| Crystal | System | Theory | Remark | Result |
|---|---|---|---|---|
| bare (100) face of TiN | H2 adsorbed on a full inhibitor layer of methanethiol (bound by MeSH → CH3S* + ½ H2; 6.2 per nm²), 1.78 nm² supercell, gas pressure 10 Pa | transition-state theory on rev-vdW-DF2//r2SCAN+rVV10 | r2SCAN+rVV10 missed its lab check on layers' densities and losses | log10 θ_mol,eq (fractional, non-reactive) at 250 °C -10.3 |
| a-HfO₂ with an OH site density of 6.7 sites/nm² | reaction O-H* + Hf(NMe2)4 → O-Hf(NMe2)3* + HNMe2 (Hf(NMe2)4 = tetrakis(dimethylamido)hafnium) at a full inhibitor layer of CF3C2H4SH (bound by CF3C2H4SH + OH* → C3H4SF3* + H2O; 3.3 per nm²), 1.19 nm² supercell, gas pressure 10 Pa | transition-state theory on r2SCAN+rVV10 | not checked against measurements; an unconfirmed saddle; one patch of a glass that a learned potential made; the separated products may be too high; with estimated vibrations | log10 of the net rate per site in s⁻¹ at 150 °C, ignoring competing reactions -6.3; log10 of the net rate per site in s⁻¹ at 250 °C, ignoring competing reactions -6.6; log10 of the net rate per site in s⁻¹ at 350 °C, ignoring competing reactions -6.9 |
| pristine Ru(0001) | reaction HfCp2Me2 → C12H15Hf* + H* (by C-H scission; HfCp2Me2 = bis(cyclopentadienyl)dimethylhafnium) at a full inhibitor layer of acetylacetone (enol) (bound by Hacac → C5H7O2* + ½ H2; 2.5 per nm²), 1.57 nm² supercell, gas pressure 10 Pa | transition-state theory on optB88-vdW//r2SCAN+rVV10 | not checked against measurements; the inhibitors move aside, over an unknown barrier; with estimated vibrations | log10 of the forward rate constant from the adsorbed state (s⁻¹) at 250 °C -3.9 |
| pristine Cu(111) | reaction HfCp2Me2 → Hf(C5H5)2Me* + Me* (HfCp2Me2 = bis(cyclopentadienyl)dimethylhafnium) at a full inhibitor layer of 3-hexyne (bound by hexyne → C6H9* + ½ H2; 2.7 per nm²), 1.48 nm² supercell, gas pressure 10 Pa | transition-state theory on optB88-vdW//r2SCAN+rVV10 | not checked against measurements; a product has no bond to the surface, and might desorb; from a constrained structure, not a true saddle; the inhibitors move aside, over an unknown barrier; with estimated vibrations | base-10 logarithm of the reverse rate coefficient in s⁻¹ at 250 °C 12.2 |
| a-SiO₂ with an OH site density of 4.1 sites/nm² | reaction [C8H17O3P]H* + HfCl4 → [C8H17O3P]HfCl3* + HCl at a full inhibitor layer of octylphosphonic acid (bound by OctPO3H2 + OH* → PC8H18O3* + H2O; 4.1 per nm²), less one molecule per cell,, 1.45 nm² supercell, gas pressure 10 Pa | transition-state theory on ωB97M-V//r2SCAN+rVV10 | not checked against measurements; a higher saddle may lie on the way; from a constrained structure, not a true saddle; one patch of a glass that a learned potential made; the products lie above the transition state; the reference layer relaxed to a lower form; the separated products may be too high; the slab has a lower form; with estimated vibrations | log10 of the net rate per site in s⁻¹ at 150 °C, ignoring competing reactions 4.1; log10 of the net rate per site in s⁻¹ at 250 °C, ignoring competing reactions 3.8; log10 of the net rate per site in s⁻¹ at 350 °C, ignoring competing reactions 3.3 |
| amorphous Si3N4 with 4.3 NH2 and 4.3 NH per nm², carrying the product of CoCp(CO)2 → Co(C5H5)(CO)* + CO | reaction Co(C5H5)(CO)* + H2 → CoH(CO)* + CpH, simulation cell cross-section 1.16 nm² | r2SCAN+rVV10 | its edge-sharing tetrahedra may be unusually reactive; one patch of a glass that a learned potential made; the precursor's own reaction is doubtful; the reference surface relaxed to a lower form; the slab has a lower form | bond distance of the new Co-H bond in the final state 1.58 Å |
| pristine W(110) | reaction Ta(NtBu)(NMe2)3 → Ta(NtBu)(NMe2)2* + NMe2* (Ta(NtBu)(NMe2)3 = (tert-butylimido)tris(dimethylamido)tantalum) at a full inhibitor layer of aniline (bound by aniline → C6H6N* + ½ H2; 2.7 per nm²), simulation cell cross-section 1.48 nm² | r2SCAN+rVV10 | not checked against measurements; the inhibitors move aside, over an unknown barrier | saddle-point energy relative to the isolated reactants 0.43 eV; surface reaction barrier starting from the adsorbed state 1.45 eV; transition-state destabilization by the inhibitor (positive if raised), inhibited minus uninhibited surface at their respective best sites 4.76 eV; ΔEr for forming the adsorbed products from the non-interacting reactants -0.49 eV |
| a-WO₃ with 4.1 OH/nm² (W native oxide model) | reaction O-H* + HfCl4 → O-HfCl3* + HCl at a full inhibitor layer of trimethoxy(propyl)silane (bound by Si(nPr)(OMe)3 + H* → SiC5H13O2* + CH4O; 2.0 per nm²), less one molecule per cell,, 1.46 nm² supercell, gas pressure 10 Pa | transition-state theory on ωB97M-V//r2SCAN+rVV10 | not checked against measurements; an unconfirmed saddle; one patch of a glass that a learned potential made; other bonds change too; with estimated vibrations | base-10 logarithm of the reverse rate coefficient in s⁻¹ at 250 °C 7.6 |